{"compound": "As dangling bond backed by one each of Al, Ga and In, with an S atom added, near the interface of Al2O3 on As-terminated In0.5Ga0.5As(001)", "system": "0.8 Å deep in In0.5Ga0.5As, measured from interface 2, its As-terminated (001) bottom face adjoining Al2O3", "method": "HSE06", "remark": "one site in one model; the carrier is trapped on other atoms nearby; the site was built around H, so may be tight; a lower structure may be missing; the passivant also bonds to other atoms; not checked against measurements", "binding energy (positive if bound) relative to a free S atom (charge 0 before and after) [eV]": 3.43}
{"compound": "CH3 adsorbed on an Al/Ni-terminated NiAl(110) slab already carrying 1.2 iPr-amd per nm²", "system": "1.64 nm² cell, iPr-amd: N,N'-diisopropylacetamidinate", "method": "rev-vdW-DF2", "shortest bond from adsorbate C to surface Al [Å]": 2.20, "shortest bond from adsorbate C to surface Ni [Å]": 2.26, "C-H bond length within the adsorbate [Å]": 1.11}